Computed values

Calculations on a surface Si atom (bonded to Si and 2 Ge, and to N of the adsorbate; 1.9 Å below the adsorbate-free surface's top heavy atom) beside reacted Hf(NMe2)4 (turned into C8H24ClHfN4 (with Cl from the slab, on Si)) on Si0.5Ge0.5(100)-(2×1), with one Cl on each dimer atom (coverage 0.82 per nm²) with r2SCAN+rVV10 (remark: one random arrangement of the alloy; other products may be lower) yield a Si–Si bond length of 2.40 Å, a shortest Si–Ge bond length of 2.41 Å, a longest Si-Ge bond distance of 2.50 Å and a distance from surface Si to the bonded N atom of the adsorbate of 1.82 Å.

Calculations on the reactant complex of the gas-phase abstraction Pt(CH3)2(cod) + NH2 → Pt(CH2)(CH3)(cod) + NH3 (doublet; cod: 1,5-cyclooctadiene) with ωB97X-D3(BJ) yield a C-H bond length (bond that breaks during the reaction) of 1.10 Å, a bond order (Mayer) of the C–H bond broken on going from reactants to products of 0.93, a N–H distance (bond formed in the reaction) of 2.88 Å and a Mayer bond order (MBO) of the N–H bond created during the reaction of 0.00.

With r2SCAN+rVV10, we obtain for an O atom (bonded to N, and to Cu of the surface) of intact adsorbed N2O on clean (100) surface of copper (adsorbed at a surface density of 0.99 × 10¹⁴ per cm²) (remark: at best metastable, as a reacted form is lower) an O-N bond distance of 1.32 Å, an O–Cu bond length to the surface of 1.93 Å and a vertical position with respect to the top non-H surface atom prior to adsorption of 1.9 Å.

With r2SCAN meta-GGA, we obtain for an O atom (bonded to 1 In and 2 Ga; 3.82 Å from the defect) at interstitial H (charge +1; as a hydroxyl; nearest metals Ga at 2.3 Å, Ga at 2.5 Å, Ga at 2.6 Å, Ga at 3.0 Å and Ga at 3.2 Å) in amorphous In-Ga-O with In:Ga = 1:5 (remark: not checked against measurements; a learned potential made the glass; without the cell's charged background, about 0.2 eV higher per unit of positive charge; with the core hole its sign may differ) an initial-state oxygen 1s core-electron binding energy minus its mean value in the film without defects of -0.35 eV and an initial-state ΔBE(O 1s) vs. the same atom without the defect of 0.11 eV.

Calculations on a vanadium dopant on a boron site in c-boron nitride (charge 0, spin 1, about Td symmetry, nucleus: V with 4 N at 1.83 Å, part of the defect and with the most spin) with r2SCAN on HSE06 geometries (remark: not checked against measurements) yield an eQV_zz/h (⁵¹V) of 0.00 MHz.

With LAK on r2SCAN geometries, we obtain for an In atom (bonded to 5 O; 3.76 Å from the defect) at interstitial H (charge -1; as H on metal; nearest metals In at 1.8 Å, In at 2.0 Å, In at 3.1 Å, In at 3.2 Å and In at 3.2 Å) in amorphous In2O3 (remark: such values missed their lab check, which had only other elements; a learned potential made the glass; usually not the lowest form at this charge; the sign means little, as η is near 1) an indium-115 quadrupolar coupling C_Q of 266 MHz.

Calculations on a Zn atom (bonded to 3 O; to 4 O without the defect; 2.40 Å from the defect) at an O vacancy with one H 3.6 Å away (charge -1; as H on metal; the missing O was bonded to 1 Ga and 3 Zn; the metals nearest to the vacant site are Zn at 1.2 Å, Ga at 1.6 Å, Zn at 2.4 Å, Ga at 3.0 Å and Ga at 3.5 Å) in a-InGaZnO (In:Ga:Zn = 1:3:2) with r2SCAN meta-GGA (remark: such values missed their lab check; a learned potential made the glass; metals trap two of the electrons, and in HSE06 such forms are almost never as stable as charge +1) yield a nuclear quadrupole coupling constant C_Q of ⁶⁷Zn of 35.9 MHz and an electric field gradient asymmetry parameter of 0.39.

Calculations on the ligand transfer F* + BI3 → I* + BFI2, which hands I to a top Al atom (originally bonded to 3 O and 3 F) on fluorinated (0001)-oriented alpha-phase Al2O3, fluorine areal density 15.3×10¹⁴ cm⁻² (lateral cell area of 1.37 nm²) with RPBE//r2SCAN+rVV10 (remark: not checked against measurements; a surface atom is also pulled from its site) yield an energy change from the separated reactants to the products as adsorbed, desorption not included of 1.70 eV.

With RPBE//r2SCAN+rVV10, we obtain for the reaction O-H* + HfI4 → O-HfI3* + HI (first ligand exchange) on α-cristobalite SiO2(101) with 4.9 Q3 silanols (single Si-OH) per nm² (1.63 nm² slab cell) (remark: r2SCAN+rVV10 missed its lab check on barriers; a lower path may exist) a reverse reaction barrier, largest minimum-to-saddle-point rise of 0.94 eV.

With HSE06+rVV10 on r2SCAN+rVV10 geometries, we obtain for one Na atom on free-standing monolayer 1H-MoS2 with two S vacancies, one in each face and as close as they can be, at 4% biaxial tension (remark: the same calculation in r2SCAN+rVV10 missed its lab check; the highest hop lies on one face, not in the crossing) a ΔETS for atom permeation, referenced to the gas-phase atom of -1.21 eV and a ΔETS for passing through the sheet (ref. adatom on pristine sheet) of 0.97 eV.

With HSE06 hybrid DFT, we obtain for the Pt_C defect in diamond (carbon) (charge -1, spin 3/2, about Td symmetry, nucleus: C with 4 C at 1.54 Å, 4.62 Å from the atom with the most spin, mean of 4 alike) a principal ¹³C hyperfine coupling constant of smallest magnitude of 2.12 MHz, a middle principal component of the carbon-13 HFC tensor (ordered by magnitude) of 2.12 MHz, an A(¹³C) principal value (largest in magnitude) of 2.50 MHz and a core contribution to A_iso(¹³C) of 0.01 MHz.

Calculations on the Si_Ga-C_O complex in β-gallium oxide (charge 0, spin 1/2, on the Ga site with 4 O at a mean 1.84 Å and the O site with 3 Ga at a mean 1.87 Å, about C1 symmetry, nucleus: Ga with 1 C at 1.94 Å and 5 O at 1.98 to 2.20 Å, 1.94 Å from the atom with the most spin) with DD-PBE0 on HSE06 geometries yield a ⁶⁹Ga quadrupole coupling constant of -52.6 MHz and a Voronoi atomic spin population ρ of 0.002 electrons.

Calculations on Se on Si's site next to interstitial O in diamond cubic Si (Fd-3m) (charge 0, atom: Si with 1 O at 1.61 Å, 2 Si at 2.32 Å and 1 Se at 2.43 Å, 1.6 Å from the defect) with r2SCAN ΔSCF (remark: such values missed their lab check; one k-point can split like atoms by about 0.3 eV; the frozen core may make Si's shifts 10 to 20% too large; less sure, as charge may have moved towards the hole) yield a ΔBE(Si 2p) vs. defect-free bulk of 1.10 eV and a final-state contribution to the Si 2p core-level shift relative to the perfect crystal of -0.04 eV.

Calculations on a single Ti adatom on bare CoSi2(111), ending in a Si-Co-Si trilayer with transition-state theory on RPBE with r2SCAN+rVV10's prefactor (remark: the same calculation in r2SCAN+rVV10 missed its lab check on barriers) yield a hopping rate per path in the easiest direction at 25 °C of 4.4e-15 s⁻¹, a hopping rate per path in the easiest direction at 100 °C of 1.3e-09 s⁻¹, a hopping rate per path in the easiest direction at 250 °C of 0.0022 s⁻¹ and a hopping rate per path in the easiest direction at 400 °C of 6.4 s⁻¹.

Calculations on the F_C-C_Si complex in 4H-silicon carbide (P6_3mc) (4H polytype, charge +2, spin 1/2, on the hexagonal site of Si and the quasi-cubic site of C, about Cs symmetry, nucleus: Si with 4 C at 1.87 to 1.92 Å, 2.69 Å from the atom with the most spin, mean of 2 alike) with HSE06 hybrid DFT (remark: the isotropic part lacks core polarization) yield a smallest-magnitude principal value of the ²⁹Si hyperfine tensor of -67.9 MHz, an intermediate-magnitude principal value of the ²⁹Si hyperfine tensor of -69.5 MHz and a silicon-29 hyperfine interaction along the principal axis of strongest coupling of -82.1 MHz.

Calculations on C54 TiSi2 with Mo substituted on Ti sites at the (131) twin boundary (areal solute density 1/0.73 nm⁻², indices referred to a cell with a < b < c) with r2SCAN meta-GGA (remark: not checked against measurements) yield a change in Griffith work of interfacial separation per solute atom (Rice-Wang, negative if embrittling), solute at the energetically preferred site on either fracture surface of -0.15 eV, a segregation-induced change in ideal work of fracture per unit area, solute at its most stable site on either fracture surface of -0.03 J m-2 and a free surface segregation energy E_seg (bulk TiSi2 substitutional reference, solute in its lowest-energy site on either fracture surface, exothermic negative) of -0.07 eV.

With optB86b-vdW on r2SCAN geometries, we obtain for Sb on Ti's site in TiAlN2 (I41/amd) (an ordered alloy) (remark: not checked against measurements) a Sb impurity formation energy, referenced to bulk Sb and bulk Ti of 8.16 eV.

With HSE06 ΔSCF on r2SCAN+rVV10 geometries, we obtain for a Zn atom (in C2H5OZn; bonded to O, and to 2 O of the surface) of the adsorbed product of the step O-ZnEt* + H2O2 → O-Zn(OEt)* + H2O (earlier: ZnEt2 binds at O-H and loses Et as C2H6) on hydroxyl-covered wurtzite-type ZnO(0001) bearing 5.6 bridge-bonded OH groups per square nanometer (adsorbed at a surface density of 0.92 × 10¹⁴ per cm²) (remark: its lab check passed, but had no case like this; the slab has an unscreened polarization field; the slab's own field lowers the top's lines by roughly 0.2 eV against the substrate's; its calibration, in a metal, may not carry over; the product may have lower forms) a Zn 2p3/2 core ionization energy (relative to the vacuum level of the surface with no adsorbate, calibrated using one experimental peak) of 1024.54 eV.

With PW6B95-D3(BJ)//ωB97X-D3(BJ), we obtain for the gas-phase oxidative addition TaHCp2 + SiH4 → TaH2(SiH3)Cp2 (remark: the same calculation in ωB97M-V missed its lab check on activation energies; one step's saddle wasn't found in DFT; strong spin-orbit coupling is left out) a ΔHTS (T = 298 K, triplet, step 1/2, rel. to separated reactants) of 71.1 kJ mol⁻¹.

With r2SCAN+rVV10//rev-vdW-DF2, we obtain for the reaction Ru(EtCp)(dmpd)* → Ru(EtCp)* + dmpd* on Ru(0001) precovered with 7.5 NH per nm² (1.59 nm² cell, dmpd: 2,4-dimethylpentadienyl) (remark: the same calculation in rev-vdW-DF2 missed its lab check on clean surfaces' barriers; the layer has a lower arrangement that the search missed; DFT didn't follow the whole path; it binds differently on the clean surface; the clean surface's value is doubtful) a transition-state energy relative to that on the clean surface, both referenced to the gas phase of 1.77 eV.

Calculations on a Ga atom (neighbours O at 1.82, 1.85 and 1.86 Å; H at 1.65 Å; nearest metal Ga at 3.01 Å; 1.65 Å from the defect) at an O vacancy holding one H (charge +1; as H on metal; the missing O was bonded to 1 Ga and 2 Zn; nearest metals Ga at 1.9 Å, Zn at 1.9 Å, Zn at 2.5 Å, Ga at 3.3 Å and Zn at 3.4 Å) in a-InGaZnO (In:Ga:Zn = 1:1:2) with HSE06 ΔSCF on r2SCAN geometries (remark: not checked against measurements; a learned potential made the glass; without the cell's charged background, about 0.2 eV higher per unit of positive charge) yield a ΔEB(Ga 2p) with respect to the pristine-film Ga average of 0.38 eV.

With optB88-vdW//rev-vdW-DF2, we obtain for Al(C2H5)Cl2* → Al(C2H5)Cl* + Cl* on Al/Cu-terminated η2-CuAl(001) (axes b < c < a) (remark: the same calculation in rev-vdW-DF2 missed its lab check) an energy barrier for the surface reaction from the adsorbed initial state of 0.45 eV and a transition-state energy relative to the gas-phase reactant of -1.78 eV.

With harmonic transition-state theory on optB88-vdW//rev-vdW-DF2, we obtain for surface decomposition of CH3OH* to CH3O* + H* on the Al termination of Ni2Al3(10-11) (remark: the same calculation in rev-vdW-DF2 missed its lab check on barriers) a log₁₀ of the forward rate constant kf (s⁻¹) at 200 °C of 12.0, a log₁₀ of the forward rate constant kf (s⁻¹) at 300 °C of 12.1, a log₁₀ of the forward rate constant kf (s⁻¹) at 400 °C of 12.2, a log10 of the site-normalized backward rate constant in s⁻¹ at unit coverages, 300 °C of -2.5 and a log₁₀ of the surface reaction probability per collision from the gas phase at 300 °C of 0.0.

With HSE06 hybrid DFT, we obtain for C on Si's site near the interface of SiO2 on the polar faces of 4H-SiC (1.3 Å into the amorphous SiO2 from interface 2, the C face, (000-1), of 4H-SiC against SiO2, at a site bonded to 4 O, Fermi level at the VBM of 4H-SiC, against graphite and Si) (remark: one site in one model; not checked against measurements) an E_form(q = +2) of 6.30 eV, an E_form(q = +1) of 6.40 eV and an E_form(q = 0) of 6.30 eV.

Calculations on a surface Ti atom (bonded to 5 N, and to In of the adsorbate; 0.1 Å below the adsorbate-free surface's top heavy atom; one of 2 alike) beside the adsorbed product of the step InMe2* → InMe* + Me* (earlier: InMe3 dissociates at its bond to Me) on bare TiN(100) (coverage 0.86 per nm²) with PBEsol ΔSCF on r2SCAN+rVV10 geometries (remark: its lab check passed, but had no case like this; the program warned about the relaxation's electronic state; its calibration, in a metal, may not carry over; the product may have lower forms) yield a Ti 2p3/2 binding energy (referenced to the Fermi level, calibrated to one measured line) of 454.70 eV.

With HSE06 at r2SCAN's lattice, we obtain for the V_As-Be_Al complex in AlAs (aluminum arsenide) (charge -1, Cs symmetry, local vibrational mode: the 2nd highest of 3) a harmonic wavenumber for a supercell of 64 lattice sites with single-k-point sampling of 547 1/cm.

With DFT (PBEsol), we obtain for Pt lattice diffusion in face-centred cubic Ir (remark: the same calculation in r2SCAN missed its lab check) an activation enthalpy of diffusion, including any defect formation enthalpy of 4.53 eV.

Calculations on Na-Y co-doped h-BN-like ZnO (8.33% Na, 8.33% Y of cation sites), constrained to be planar (cell and ions relaxed to zero stress, single Zn40Na4Y4O48 SQS cell) with r2SCAN+rVV10 yield an effective coordination number of oxygen of 4.2 and an average bond length lav of O of 2.047 Å.

With rev-vdW-DF2//r2SCAN+rVV10, we obtain for the etch step (*Ge)SiF3 + F(g) → *Ge• + SiF4(g) (F• breaking the last Si-Ge back bond, from the Si side) on Ge(111), with one H on each top Ge atom (1.25 nm² cell) (remark: r2SCAN+rVV10 missed its lab check on barriers; its electronic state is in doubt; no saddle was found; semilocal DFT tends to lower or remove radicals' barriers) an overall barrier height with desorption, max(Ej − Ei) for state j after state i of 0.15 eV.

Calculations on an O atom (neighbours Ga at 1.82 Å (which has 3 O), Ga at 1.89 Å (5 O), In at 2.10 Å (6 O); 2.7 Å from the defect) at an O vacancy (charge 0; the missing O was bonded to 3 Ga; nearest metals Ga at 1.4 Å, Ga at 1.6 Å, Ga at 2.3 Å, In at 3.2 Å and In at 3.7 Å) in amorphous In-Ga-O with In:Ga = 1:2 with r2SCAN with a full core hole (remark: such values missed their lab check; a learned potential made the glass; includes a lasting rearrangement of the glass) yield an O K-edge absorption onset shift relative to the same atom without the defect of -0.07 eV and a shift in the center of gravity of the O K-edge absorption relative to the same atom without the defect of 0.15 eV.

With r2SCAN meta-GGA, we obtain for InAs (F-43m) (under a constant hydrostatic pressure of 8 GPa, in shear on (111) along [11-2], other stresses relaxed, stress and strain counted from the hydrostatic state) a strain perpendicular to the slip plane at a shear strain of 21% of -0.6 %, a strain perpendicular to the slip plane at a shear strain of 24.5% of -0.9 %, a strain perpendicular to the slip plane at a shear strain of 26.2% of -1.1 %, a strain perpendicular to the slip plane at a shear strain of 28% of -1.3 % and a strain perpendicular to the slip plane at a shear strain of 31.5% of -1.7 %.

Calculations on the V_As-S_As complex in CuAu-I ordered InGaAs2 (In and Ga in alternate (001) planes (the real alloy is mostly random), charge 0, atom: As with 2 Ga at 2.43 to 2.47 Å and 2 In at 2.62 to 2.63 Å, 4.1 Å from the defect) with HSE06 ΔSCF on r2SCAN geometries (remark: such values missed their lab check; one k-point can split like atoms by about 0.3 eV) yield a ΔBE(As 3d) vs. defect-free bulk of -0.33 eV.